Computed values

ClF3 on pristine rutile-type TiO2(110), coverage 0.87 per nm², intact by HSE06-D3//r2SCAN+rVV10 (remark: not checked against measurements; depends on the slab's thickness; at best metastable, as a reacted form is lower in r2SCAN+rVV10) => ΔE_ads (negative means binding) -0.71 eV
OH-terminated amorphous HfO2 (6.7 OH nm⁻²), reaction C3H9OSi* + H2 → C3H10OSi + H* at a full inhibitor layer of (dimethylamino)trimethylsilane (bound by SiMe3(NMe2) + H* → SiC3H9* + C2H7N; 2.5 per nm²), 1.19 nm² cell by r2SCAN+rVV10 (remark: one patch of a glass that a learned potential made) => Bader net atomic charge of the reacting Hf at the saddle point 2.70 e, Bader net atomic charge of the reacting O at the saddle point -1.48 e
polar orthorhombic (Pca21) Hf0.5Zr0.5O2 with Al on 6.25% of the cation sites, Si on 3.12% of the cation sites and compensating vacancies on 1.56% of the O sites, stress-free, one quasi-random Zr15Hf14Al2SiO63 cell, single domain, axis 1 the long one and 3 along the polarization as counted from fluorite by DFT (PBEsol) (remark: not checked against measurements) => d33,f of a substrate-clamped film along the c axis -5.26 pm/V
cleavage of the N,N'-dimethylacetamidinate ligand from AlH2(Me-amd) adsorbed on Ru(0001) (both fragments remaining adsorbed), Me-amd: N,N'-dimethylacetamidinate by RPBE//rev-vdW-DF2 (remark: this method puts whole depositions too far uphill) => surface reaction energy ΔE, each adsorbate in its own cell 1.22 eV
gaseous GaMe(NCO), name: (isocyanato)(methyl)gallium by ωB97M-V//ωB97X-D3(BJ) => cation relaxation energy (E_relaxed − E_neutral geometry) -1.16 eV, anion relaxation energy (E_relaxed − E_neutral geometry) -0.48 eV
fluorinated α-Al2O3(0001) (15.3 bridging F nm⁻²) after exchange of 1.5 O nm⁻² for 2 F apiece, removal of one surface atom as AlF3(g), 1.37 nm² cell by r2SCAN+rVV10 (remark: not checked against measurements; a rebuilt layer, which a real surface needn't reach; an upper bound) => removal energy of the most easily removed site found, with surface species providing any ligands 3.37 eV
ZrO2 glass, reaction Zr-O + H2 → Zr-H + H-O of one molecule with one Zr-O bond, at one 2.07 Å bond picked for a low transition state, with the attacked Zr bonded to 6 O, and the leaving O to 3 Zr at angles of 126° and 129° to the bond by r2SCAN on r2SCAN+rVV10 geometries (remark: the same calculation in r2SCAN+rVV10 missed its lab check on reaction energies; a learned potential made the glass; other bonds change too; the search is unsure in glasses with a metal; the attacked bond doesn't fully break) => energy of the product minus that of the free molecule plus the empty glass 0.70 eV
amorphous InGaZnO4 (cooled at 3 K/ps), O atom (neighbours Zn at 1.99 Å (which has 5 O), Zn at 2.03 Å (5 O), Zn at 2.06 Å (4 O), In at 2.19 Å (4 O); 3.07 Å from the defect) at an O vacancy holding one H (charge 0; as H on metal; the missing O was bonded to 1 In, 1 Ga and 1 Zn; nearest metals Ga at 2.0 Å, In at 2.0 Å, Zn at 2.1 Å, Zn at 2.8 Å and Ga at 3.0 Å) by r2SCAN meta-GGA (remark: not checked against measurements; a learned potential made the glass; it may ionize in a larger cell; this form is never the stable one in HSE06) => one-third of the trace of the ¹⁷O hyperfine tensor -68.3 MHz, ¹⁷O hyperfine tensor eigenvalue closest to zero -58.3 MHz, intermediate-magnitude ¹⁷O A-tensor principal component -59.2 MHz, largest-magnitude principal component of the oxygen-17 hyperfine interaction -87.5 MHz
gas-phase electron-impact dissociative ionization e + RuH(CO)3 → Ru(CO)3⁺ + H + 2e by ωB97M-V//ωB97X-D3(BJ) (remark: not checked against measurements) => thermodynamic threshold energy at 0 K 9.94 eV
O vacancy holding two H in amorphous In-Zn oxide (In:Zn = 1:5), Fermi level at the conduction band minimum, against ½O2 and ½H2 by HISS (remark: a learned potential made the glass; not checked against measurements) => site-to-site standard deviation of the formation energy in charge state +2 0.48 eV, site-to-site standard deviation of the formation energy in charge state 0 0.36 eV
Al2O3-covered, gallium-terminated GaAs(001), Al atom (bonded to 5 O at 1.81 to 1.96 Å; 6.6 Å into the amorphous Al2O3 from the interface) in a stack by HSE06 hybrid DFT (remark: one small model of the interface) => IAO atomic charge of aluminum in the electronic ground state 1.33 e
amorphous InGaZnO_x (In/Ga/Zn molar ratio 3/2/1), O atom (bonded to 2 Ga and 1 Zn; 2.49 Å from the defect) at an O vacancy (charge 0; the missing O was bonded to 3 In and 1 Ga; nearest metals In at 1.4 Å, Ga at 2.1 Å, In at 2.3 Å, In at 2.6 Å and Zn at 3.3 Å) by r2SCAN meta-GGA (remark: such values missed their lab check; a learned potential made the glass; it may ionize in a larger cell) => ¹⁷O quadrupole coupling C_Q (eQV_zz/h) -4.07 MHz, quadrupole asymmetry parameter η 0.63
reaction Ta((CH3)3CN)(N(CH3)2)2(NH)* → Ta((CH3)3CN)(N(CH3)2)2N* + H* on N-terminated ε-TaN(10-11) by optB88-vdW//rev-vdW-DF2 (remark: the same calculation in rev-vdW-DF2 missed its lab check) => activation energy from the adsorbed reactant 0.93 eV
α-cristobalite SiO2(101) with 4.9 single silanols per nm², reaction O-AlEt2* + H → O-AlEt(CH2CH2)* + H2 (hydrogen abstraction by a radical; following O-H* + AlEt3 → O-AlEt2* + C2H6; the grafted Al is bonded to one O and one OH of the surface), 1.63 nm² cell by RPBE//r2SCAN+rVV10 (remark: not checked against measurements; no other adsorption site was searched) => E_ads before reaction (negative = bound) 0.09 eV
Lu-substituted wurtzite Al0.75Sc0.25N (12.5% cation-site substitution), stress-free, one quasi-random Al30Sc12Lu6N48 cell, single domain by DFT (PBEsol) (remark: not checked against measurements) => e33 2.82 C/m2, e31 -0.81 C/m2, e15 -0.24 C/m2, effective piezoelectric stress coefficient e31,f of a clamped film -2.87 C/m2
YRhGa (space group Pnma, no. 62), r2SCAN structure, axes b < a < c by r2SCAN + SOC => ballistic-limit conductance per cross-sectional area, current crossing the (111) plane 0.555 ×10¹⁵ S/m²
F_O in a stack of (010)-oriented m-ZrO2 between (001)-oriented TiN electrodes, 2.0 Å from the electrode's outer plane at interface 1, at a site bonded to 1 Ti + 2 Zr, 9.2×10¹³ per cm² by LAK (remark: one site in one model) => number of electrons transferred from the defect to the electrode (Bader) 0.32, net atomic charge of F from Bader analysis -0.82 e
freestanding 1T-ZrS2 monolayer with one S adatom by dielectric-dependent range-separated hybrid r2SCAN (remark: one charge is never the lowest in HSE06 (negative U); such values missed their lab check) => (2+/+) CTL above the VBM 0.79 eV, (2+/+) CTL below the CBM 2.06 eV, ε(+2/+1) vs. vacuum -6.71 eV, (+/0) CTL above the VBM 0.54 eV, (+/0) CTL below the CBM 2.32 eV, ε(+1/0) vs. vacuum -6.97 eV
SiO2/Si0.5Ge0.5(001) strained to Si, Si dangling bond (backed by two Si and one Ge, a model of the Pb1 centre) near the interface, 1.0 Å into the Si0.5Ge0.5 from interface 1, total charge 0, reaction: Si-H → bare Si + H in a nearby bond by HISS + transition-state theory with a kT/h prefactor (remark: one path at one site in one model; the same calculation in HSE06 missed its lab check) => log10 of the zero-point-energy-corrected forward reaction frequency in Hz (s⁻¹) at 125 °C -23.2, log10 of the zero-point-energy-corrected forward reaction frequency in Hz (s⁻¹) at 400 °C -8.2, log10 of the backward rate constant in s⁻¹, including ZPE correction, at 125 °C 4.0, log10 of the backward rate constant in s⁻¹, including ZPE correction, at 400 °C 7.9
RuAl (space group Pm-3m, no. 221), V_Ru-V_Al divacancy by RPBE (remark: the same calculation in r2SCAN missed its lab check on diffusion in compounds; its lowest form is 2 × Ru vacancy plus Ru on Al's site; uses lower magnetic states in which it wasn't relaxed) => effective defect formation energy in the stoichiometric compound at 300 °C 3.48 eV
gas-phase dissociative electron attachment e⁻ + Ge(SiMe3)Cl3 → Ge(SiMe3)Cl2 + Cl⁻ by r2SCAN-D4//ωB97X-D3(BJ) (remark: not checked against measurements) => thermodynamic threshold energy at 0 K 0.28 eV
amorphous phase of Ta48Al12C40, melt-quenched, atoms at rest by r2SCAN + Kubo-Greenwood on PBEsol geometries (remark: this method missed its lab check on glasses; some light atoms bonded to each other; one sample is partly crystalline; a learned potential made the glass) => ρ(T → 0) 209 μΩ-cm
bond scission of adsorbed CH3C(CH2)CH2 that gives CH3C(CH)CH2* and H* on molybdenum (110) by rev-vdW-DF2 (remark: not checked against measurements) => surface reaction energy ΔE, each adsorbate in its own cell -0.37 eV
decomposition of chemisorbed or physisorbed CH3NC(CH3)NCH2 to surface-bound CH3NC(CH3)NCH and H on Al/Ni-terminated NiAl(110) by harmonic transition-state theory on optB88-vdW//rev-vdW-DF2 (remark: the same calculation in rev-vdW-DF2 missed its lab check on barriers) => log₁₀ of the forward rate constant k_f (s⁻¹) at 200 °C 6.6, log₁₀ of the forward rate constant k_f (s⁻¹) at 300 °C 7.8, log₁₀ of the forward rate constant k_f (s⁻¹) at 400 °C 8.6, log10 of the reverse rate constant in s⁻¹ at 300 °C, per site at unit coverages 9.4, log10 of the fraction of gas-phase collisions with the surface that lead to reaction at 300 °C 0.0
bare Cu(111) slab, reaction Hf(MeCp)2Me(OMe) → Hf(MeCp)2(OMe)* + Me* (Hf(MeCp)2Me(OMe) = methoxo(methyl)bis(methylcyclopentadienyl)hafnium) at a full inhibitor layer of acetylacetone (enol) (bound by Hacac → C5H7O2* + ½ H2; 2.7 per nm²), less one molecule per cell,, 1.48 nm² cell, gas at 10 Pa by transition-state theory on rev-vdW-DF2//r2SCAN+rVV10 (remark: not checked against measurements; a lower path may exist; from a constrained structure, not a true saddle; the inhibitors move aside, over an unknown barrier; the product can fall back, so it assumes a further step that takes 1 s; with estimated vibrations) => log10 of the net turnover frequency in s⁻¹ at 150 °C, neglecting competing reactions -13.4, log10 of the net turnover frequency in s⁻¹ at 250 °C, neglecting competing reactions -13.8, log10 of the net turnover frequency in s⁻¹ at 350 °C, neglecting competing reactions -14.0
transfer of one H atom from adsorbed cyclo[CH(SiH2)CHCHCHCH] to the surface, giving cyclo[CH(SiH)CHCHCHCH]*, on the silicon-terminated (111) facet of NiSi2 by optB88-vdW//rev-vdW-DF2 (remark: the same calculation in rev-vdW-DF2 missed its lab check; the saddle has no imaginary mode on a rigid slab; the barrier may be too low, as DFT didn't follow the whole path) => activation energy from the adsorbed reactant 1.02 eV
bare W(110), F atom (bonded to Si) of intact adsorbed SiF4, coverage 0.88 per nm² by r2SCAN ΔSCF on r2SCAN+rVV10 geometries (remark: its lab check passed, but had no case like this; partly dissociated, with a bond stretched by over 18%; at best metastable, as a reacted form is lower) => F 1s core-level binding energy relative to E_F (calibrated against one experimental peak) 685.69 eV
H2PO4⁻-promoted hydrolytic scission of the Si–N bond of the Si3N4 model cluster Si(NH2)3-NH2 in water, 3 further explicit waters, etchant at 1 mol/L, an alternative to the lowest path found, associative path by ωB97M-V/SMD//B3LYP-D4 (remark: this method missed its lab check; ωB97M-V's Si-N barriers are far below those from measured etch rates) => ΔG‡ at 25 °C (maximum rise in G from the reactants or any prior minimum) 33.5 kJ/mol
Nb at the coincidence interface of Cu(111) with β-Si3N4(0001), substituting on the most compressed Cu site, one solute atom per 0.50 nm², matched at 9:1 surface cells, rotated by 0°, Si3N4 strained by -0.3% and -0.3% by r2SCAN meta-GGA (remark: not checked against measurements; an idealized interface, with no sites tried inside the Si3N4) => segregation energy relative to a substitutional site in bulk Cu (negative = favorable segregation) 0.21 eV
gaseous WMe5⁻, triplet, anion of: pentamethyltungsten by r2SCAN-D4//ωB97X-D3(BJ) (remark: the singlet is spin-contaminated, so the true gap is probably about twice this) => relative electronic energy of the singlet (triplet = 0) 0.38 eV
gas-phase reaction InCl(OiPr)2 → InCl(OiPr) + OiPr by a collision-limit estimate on r2SCAN-D4//PBE0-D3(BJ) (remark: not checked against measurements) => log10 of the upper limit to the high-pressure-limit rate constant (s⁻¹) at 200 °C -9.6, log10 of the upper limit to the high-pressure-limit rate constant (s⁻¹) at 300 °C -4.3, log10 of the upper limit to the high-pressure-limit rate constant (s⁻¹) at 400 °C -0.6
the third transition state in the aqueous cleavage of the Ge-Si bond of GeH(SiH3)(OH)-SiH3 (a cluster model of SiGe) by OH⁻, 3 further explicit waters, etchant at 1 mol/L, associative path; at this point: H transfer by ωB97M-V/SMD//B3LYP-D4 => IAO-derived charge of the germanium center 0.98 e, q_IAO(leaving Si) 0.00 e